SrBaF2I2 (space group R-3m, No. 166), substitutional Cs on the Ba site (CsBa), 1 in 4 by LDA (remark: doubtful: the moment doesn't fit the electron count, so bands are partly filled on this k-mesh) → net magnetic moment of the simulation cell (spin only) 0.537 μ_B, maximum atom-resolved spin moment 0.078 μ_B
calcite-type indium borate, neutral In-site vacancy (VIn), 40-atom cell by vdW-DF → net magnetic moment of the simulation cell (spin only) 3 μ_B, maximum atom-resolved spin moment 0.292 μ_B
Li4SSe (space group R-3m, No. 166), substitutional As on the S site (AsS), 25% As by GGA-PBEsol → net magnetic moment of the simulation cell (spin only) 0.984 μ_B, maximum atom-resolved spin moment 0.440 μ_B
wurtzite zinc oxide (space group P63mc, No. 186), substitutional N on the O site (NO), 1 in 18 by PBE+D3 → net magnetic moment of the simulation cell (spin only) 0.935 μ_B, maximum atom-resolved spin moment 0.245 μ_B
BiSbSe2Te, substitutional I on the Se site (ISe) (next to 1 Bi and 2 Sb) in a sheet, 1 in 8 by PBE+D3 (remark: doubtful) → net magnetic moment of the simulation cell (spin only) 0.000 μ_B, maximum atom-resolved spin moment 0.000 μ_B
AgNaCl2 (space group P3m1, No. 156), substitutional Cd on the Na site (CdNa) (site 2 of 3), 11.1% Cd by GGA-PBE (remark: doubtful: the moment doesn't fit the electron count, so bands are partly filled on this k-mesh) → net magnetic moment of the simulation cell (spin only) 0.778 μ_B, maximum atom-resolved spin moment 0.190 μ_B
aluminum phosphide (space group Imm2, No. 44), neutral P-site vacancy (VP), under -1% of biaxial strain in the (110) plane, 32-atom cell by rSCAN → net magnetic moment of the simulation cell (spin only) 1 μ_B, maximum atom-resolved spin moment 0.098 μ_B
tin nitride (space group P31c, No. 159), neutral N-site vacancy (VN) (site 1 of 4), 28-atom cell by GGA-PBEsol (remark: doubtful) → net magnetic moment of the simulation cell (spin only) 0.155 μ_B, maximum atom-resolved spin moment 0.028 μ_B